First-principles data

* amorphous HfO$_{2}$ with 6.7 OH/nm², reaction O-H* + HfCp(NMe2)3 → O-Hf(C5H5)(NMe2)2* + HNMe2 (HfCp(NMe2)3 = (cyclopentadienyl)tris(dimethylamido)hafnium) at a full inhibitor layer of 1,2,4-triazole (bound by triazole + OH* → C2H2N3* + H2O; 4.2 per nm²), less one molecule per cell,, slab cell with a surface area of 1.19 nm²: rev-vdW-DF2//r2SCAN+rVV10 (remark: not checked against measurements; a surface atom is drawn up, over an unknown barrier; from a constrained structure, not a true saddle; one patch of a glass that a learned potential made; the top may be a constrained point on the way into the layer) ΔE‡ relative to the separated reactants 0.37 eV, shift of the transition-state energy by the inhibitor, inhibited less uninhibited surface, each at its best site 1.77 eV
* bare Cu(111), RuO4 adsorbed on a full inhibitor layer of 1-octanethiol (bound by OctSH → C8H17S* + ½ H2; 6.1 per nm²), less one molecule per cell,, 1.48 nm² cell: r2SCAN+rVV10 d(O_ads–Cu_surf), shortest 1.91 Å, h(Ru) of the precursor above the uppermost heavy atom of the unperturbed layer -9.1 Å, total Bader charge of the adsorbed molecule -1.52 e
* bare W(110), reaction [C6H5N]H* + Al(iBu)3 → [C6H5N]Al(iBu)2* + isobutane (Al(iBu)3 = triisobutylaluminium) at a full inhibitor layer of aniline (bound by aniline → C6H6N* + ½ H2; 2.7 per nm²), 1.48 nm² cell: r2SCAN+rVV10 (remark: not checked against measurements) ΔE‡ relative to the separated reactants -0.32 eV, ΔE‡ (from the adsorbed state) 1.14 eV, reaction energy from the separated reactants to the adsorbed products -1.94 eV, reaction energy to the fully separated products, referenced to the separated reactants -1.39 eV
* amorphous SiO$_{2}$ with 4.1 OH/nm², reaction O-H* + MoCl5 → O-MoCl4* + HCl at a full inhibitor layer of benzoic acid (bound by PhCOOH + OH* → C7H5O2* + H2O; 3.4 per nm²), less one molecule per cell,, slab cell with a surface area of 1.45 nm²: r2SCAN+rVV10 (remark: not checked against measurements; one patch of a glass that a learned potential made; the slab has a lower form) ΔE‡ relative to the separated reactants 0.35 eV, ΔE‡ (from the adsorbed state) 1.66 eV, shift of the transition-state energy by the inhibitor, inhibited less uninhibited surface, each at its best site 0.76 eV, reaction energy from the separated reactants to the adsorbed products 0.00 eV, reaction energy to the fully separated products, referenced to the separated reactants 0.08 eV
* clean (0001) surface of ruthenium, tricarbonyl(trimethylenemethane)ruthenium adsorbed on a full inhibitor layer of pinacolborane (bound by HBpin → BC6H12O2* + ½ H2; 2.5 per nm²), surface cell area 1.57 nm², p = 10 Pa: transition-state theory on optB88-vdW//r2SCAN+rVV10 (remark: not checked against measurements; with estimated vibrations) log10 of the equilibrium fractional coverage of the molecular (non-dissociated) precursor state at 250 °C, ignoring its reactions -9.3
* bare TiN(100), reaction [C7H6O]* + Ru(tmm)(CO)3 → [C7H6O]Ru(tmm)(CO)2* + CO (Ru(tmm)(CO)3 = tricarbonyl(trimethylenemethane)ruthenium) at a full inhibitor layer of benzaldehyde (bound by benzaldehyde → benzaldehyde*; 2.2 per nm²), 1.78 nm² cell, gas at 10 Pa: transition-state theory on optB88-vdW//r2SCAN+rVV10 (remark: not checked against measurements; a higher saddle may lie on the way; an unconfirmed saddle; its electronic state is in doubt; other bonds change too; with estimated vibrations) log₁₀ of the net reaction rate per surface site (s⁻¹) at 150 °C, side reactions ignored -13.9, log₁₀ of the net reaction rate per surface site (s⁻¹) at 250 °C, side reactions ignored -11.8, log₁₀ of the net reaction rate per surface site (s⁻¹) at 350 °C, side reactions ignored -10.3
* Mo(110), with half a layer of O in threefold hollows (2×1), reaction [C4H9S]* + MoCl5 → Cl* + [C4H9S]MoCl4 at a full inhibitor layer of butanethiol (bound by BuSH → C4H9S* + ½ H2; 5.0 per nm²), 1.82 nm² cell: rev-vdW-DF2//r2SCAN+rVV10 (remark: not checked against measurements; an unconfirmed saddle; the adsorbed precursor is ionized, so this holds only at about one per cell) ΔE‡ (from the adsorbed state) 1.64 eV
* amorphous Al$_{2}$O$_{3}$ with 7.2 OH/nm², reaction Mo(CO)6 → Mo(CO)5* + CO at a full inhibitor layer of octylphosphonic acid (bound by OctPO3H2 → OctPO3H2*; 4.5 per nm²), slab cell with a surface area of 1.11 nm²: optB88-vdW//r2SCAN+rVV10 (remark: not checked against measurements; a structure isn't fully relaxed; from a constrained structure, not a true saddle; one patch of a glass that a learned potential made; the reference layer relaxed to a lower form; the slab has a lower form) ΔE‡ relative to the separated reactants 6.24 eV, ΔE‡ (from the adsorbed state) 6.92 eV